DFT results

CaF4S2Sm2 in I4/mmm / PBE / formation energy: -3.31 eV/atom
HMn2O4 in P21/m / r²SCAN+U / largest atomic moment: 3.27 μB / magnetisation: 0.00 T / lead of parallel spins over the best other order: -28 meV per magnetic atom
RbMnO2 in Pmn21 / r²SCAN+U+rVV10 / formation energy: -1.88 eV/atom
AcCmIn2Po4 in I-4m2 / r²SCAN / density: 8.20 g/cm³ / energy above competing phases: 80 meV/atom / cohesive energy: 3.50 eV/atom
CuFe2Se4Tl in P4122 / r²SCAN+rVV10 / calculated least direct gap: 0.80 eV
Ba2RhIrN2 in P-3m1 / HSE06 with spin-orbit coupling / calculated band gap: 0.48 eV
H6O2Si2 in P21 / r²SCAN+D4 / magnetic moment: 0.00 μB/atom
HfMoTe2S2 in P3m1 / PBEsol / formation energy: -0.93 eV/atom
AuCsTe in Pmma / an optimally tuned hybrid (PBE-based) / tuned share of exact exchange at short range: 35.0 % / spread of the Wannier function that it's tuned on: 3.46 Å²
arsenic triselenide (As2Se3) in C2/m / r²SCAN+D4 / magnetic moment: 0.00 μB/atom
Th2MnAs2O2 in P-4m2 / r²SCAN / formation energy: -2.41 eV/atom
N15Na3Rb2 in C2/m / r²SCAN / formation energy: -0.13 eV/atom
BNb3Si2Ta2 in Ima2 / PBE / volume: 15.2 Å³/atom
NaCuO in P4/mmm / r²SCAN+rVV10 / calculated band gap: 0.83 eV
MgGeAs2 in I-42d / r²SCANh / magnetic moment: 0.00 μB/atom
BiLi5MgPb in R3m / HSE06 / calculated band gap: 0.07 eV
Ba2GeO6Zr in Fm-3m / HSE06 / calculated least direct gap: 5.73 eV / density: 6.77 g/cm³
Sr2P2Se6 in P21/c / HSEsol / calculated least direct gap: 3.16 eV / density: 4.50 g/cm³
KVCl3 in P63/mmc / r²SCAN+rVV10 / formation energy: -2.00 eV/atom [measured: KVCl3 (phase not stated): formation enthalpy = -235.1 kcal/mol]
dinickel silicide (Ni2Si) in P-62m / r²SCAN / mismatch between the filled Ni d states and palladium's: 0.29 eV
CoCs2O3 in C2/m / r²SCAN+U / volume: 22.0 Å³/atom
Lu2PdN2 in I4/mmm / r²SCAN / formation energy: -1.60 eV/atom
CsLuS4Si in P21 / HSEsol / magnetic moment: 0.00 μB/atom
AlFe8 in R-3 / r²SCAN / largest atomic moment: 2.76 μB / magnetisation: 2.20 T / size of the spin polarisation at Fermi level: 34 % / lead of parallel spins over the best other order: 253 meV per magnetic atom